We ran PET-OMat-S (machine-learned potential) on CaCr2In4 in I4/mmm (remark: not the ground state) and found that its formation energy is 0.07 eV per atom.
When monoclinic Ag1 Al2 Cu4 Ni1 in Pm, no. 6 is calculated with DFT-PBEsol, the formation energy is -0.18 eV per atom.
When LuGa2Al4P7 in Imm2 is calculated with MS-B86bl (remark: doubtful: it includes the strain energy of another functional's geometry), the formation energy is -0.61 eV per atom.
We ran vdW-DF-cx on La2AuHgSi2 in P-6m2 (remark: doubtful: it includes the strain energy of another functional's geometry) and found that its formation energy is -0.82 eV per atom.
We ran DFT (r2SCAN) on monoclinic Au1 Br2 Cl1 K2 Rb2 in P2/m, no. 10 and found that its formation energy is -1.65 eV per atom.
When MgCdZnHgS4 in Pmm2 is calculated with PBEsol+D3(BJ), the formation energy is -0.91 eV per atom.
When tetragonal Pt8 Zr1 in I4/mmm, no. 139 is calculated with PET-OMat-S (machine-learned potential), the formation energy is -0.52 eV per atom.
We ran DFT (r2SCAN) on Mn3AlTe6 in Pm (remark: doubtful: it includes the strain energy of another functional's geometry) and found that its formation energy is -0.39 eV per atom.
When NbSnS2Se2 in C2/m is calculated with r2SCAN+rVV10 (remark: doubtful: it includes the strain energy of another functional's geometry), the formation energy is -0.75 eV per atom.
When monoclinic Ag2 Se2 Si1 Te2 Zn1 in C2, no. 5 is calculated with PET-OMAD-S+D3(BJ) (machine-learned potential), the formation energy is -0.12 eV per atom.
When rhombohedral Lu3 O1 in R-3c, no. 167 is calculated with MACE-MPA-0 (machine-learned potential), the formation energy is -1.44 eV per atom.
When rhombohedral As1 P1 S6 Sn1 in R3, no. 146 is calculated with DFT-PBEsol, the formation energy is -0.11 eV per atom.